DFT results

1. Mg2RhZn [Cmcm]: r2SCAN interband part of Im ε(ω) at a photon energy of 0.5 eV 47, interband part of Im ε(ω) at a photon energy of 0.75 eV 40, interband part of Im ε(ω) at a photon energy of 1 eV 28, interband part of Im ε(ω) at a photon energy of 1.25 eV 22, interband part of Im ε(ω) at a photon energy of 1.5 eV 17, interband part of Im ε(ω) at a photon energy of 2 eV 17
2. HfCuIn [Cmcm]: r2SCAN EFG tensor eigenvalue Vzz for Hf 4.92 ×10²¹ V/m², ηQ(Hf) 0.70, modulus of the hafnium nuclear quadrupole coupling e²Qq/h 401 MHz, highest-frequency Hf NQR line 81.5 MHz, EFG tensor eigenvalue Vzz for Cu -0.77 ×10²¹ V/m², ηQ(Cu) 0.88
3. BaSrGe3 [Cmcm]: r2SCAN avg. Bader vol. (Ba) 28.4 Å3, avg. Bader vol. (Sr) 21.6 Å3, avg. Bader vol. (Ge) 31.2 Å3
4. HfCuIn₂ [P4/mmm]: r2SCAN unscreened Drude plasma frequency ħω_p 4.90 eV, lowest principal unscreened plasma frequency 4.81 eV, energy of the lowest-lying plasmon 13.15 eV, solar-weighted absorptance of an optically thick sample 46 %, luminous transmittance T_lum for a 10 nm thin film 19 %, energy width ΔE of the hyperbolic window 0.00 eV
5. Rb₂K₃InBr₆ [C2/m]: r2SCAN + SOC valence-band spin-splitting energy 0.00 meV, k-linear spin-splitting coefficient of the valence band 0.00 eV Å, conduction-band spin splitting 0.00 meV, spin-splitting strength α in the conduction band 0.00 eV Å
6. La2RuZn4 [P4/nmm]: r2SCAN stiffness coefficient c11 123 GPa, stiffness coefficient c12 66.2 GPa, stiffness coefficient c13 61.0 GPa, stiffness coefficient c33 139 GPa, stiffness coefficient c44 40.0 GPa, stiffness coefficient c66 51.4 GPa
7. NbNi₂Rh [P4/mmm]: r2SCAN (remark: metallic, and in good metals electrons carry most of the heat) electronic thermal conductivity κe at 300 K estimated using the Wiedemann-Franz law 79 W/(m·K), ratio of bulk modulus to shear modulus 2.06, speed of sound (longitudinal) 6.29 km s⁻¹, transverse sound velocity 3.42 km s⁻¹, mean sound velocity vm 3.81 km s⁻¹, Debye characteristic temperature 484 K, minimum lattice thermal conductivity 1.3 W/(m·K)
8. Ag₂ZnSiTe₄ [I-42m]: r2SCAN+rVV10 electron effective mass m* 0.12 mₑ